Crystal, Space group, Method, Static permittivity, lab value
monoclinic Br1 Cl3 O3 Ta2, "Cm, No. 8", r2SCAN+D4, 25.2, -
rhombohedral double perovskite Ba2BiSbO6, -, r²SCAN, 30.7, -
triclinic O6 Re1 V1, "P1, No. 1", r²SCAN, 33.1, -
monoclinic Hf1 S3, "P21/m, No. 11", r2SCAN+rVV10, 10.0, -
NaYS2, R-3m, r²SCAN, 12.2, -
wurtzite-derived BeSiN2, -, r²SCAN, 8.4, -
skippenite (Bi2TeSe2), -, r2SCAN+rVV10, 73.2, -
monoclinic Cl1 Nb1 O4, "P21, No. 4", r2SCAN+rVV10, 17.1, -
cubic Cu1 I4 Tl3, "I-43m, No. 217", r2SCAN+rVV10, 16.0, -
orthorhombic La1 S3 Sc1, "Pnma, No. 62", r2SCAN+rVV10, 21.0, -
Sr2HfZrO6, P21/c, r²SCAN, 32.1, -
monoclinic F6 Pb2 Sn1, "P21/c, No. 14", r2SCAN+rVV10, 26.9, -
monoclinic Lu1 N6 Sc1 W2, "Pc, No. 7", r2SCAN+rVV10, 64.0, -
monoclinic B3 K1 Na2 O6, "C2/c, No. 15", r²SCAN, 7.8, -
orthorhombic I4 In1 Na1, "Pmn21, No. 31", r2SCAN+rVV10, 6.6, -
orthorhombic K1 Li1 Pd1 Sb2, "Cmcm, No. 63", r2SCAN+rVV10, 29.5, -
hexagonal Fr1 La1 O2, "P63/mmc, No. 194", r²SCAN, 22.4, -
tetragonal Ba2 Se4 Zr1, "I4/mmm, No. 139", r2SCAN+rVV10, 49.0, -
hexagonal H3 N1 Na1 O3 P1, "P63, No. 173", r²SCAN, 5.2, -
tetragonal Hg1 Si1 Te4 Tl2, "I-42m, No. 121", r2SCAN+rVV10, 27.3, -
orthorhombic Cu1 Hf1 Se3 Tl1, "Cmcm, No. 63", r2SCAN+rVV10, 38.9, -
orthorhombic Br1 O5 Sc1 Zr2, "Pmn21, No. 31", r2SCAN+D4, 15.4, -
trigonal S2 Ti1, "P-3m1, No. 164", r²SCAN, 117.4, "static permittivity = 80.1 (in the basal plane, lattice plus electronic part, without free carriers, infrared reflectivity)"
trigonal Bi2 S2 Se1, "P-3m1, No. 164", r²SCAN, 59.3, -
K2CuP, Cmcm, r2SCAN+rVV10, 9.9, -
tetragonal Cs2 F5 Lu1, "I-4m2, No. 119", r²SCAN, 8.0, -
BiB3O6, P2/c, r²SCAN, 14.7, "BiB3O6 (α, C2): static permittivity = 12 (single crystal, 298 K, eps11 component, constant stress, impedance method)"
orthorhombic Bi1 Li1 Sr1, "Pnma, No. 62", r2SCAN+rVV10, 17.7, -
cubic N2 Si1, "Pa-3, No. 205", r²SCAN, 10.7, -
alpha-Sr2V2O7, P-1, r²SCAN, 10.5, -
monoclinic Hg1 Na1 Se1, "C2/m, No. 12", r²SCAN, 10.0, -
tetragonal As2 Bi1 O8 Sm1, "I-4, No. 82", r²SCAN, 21.3, -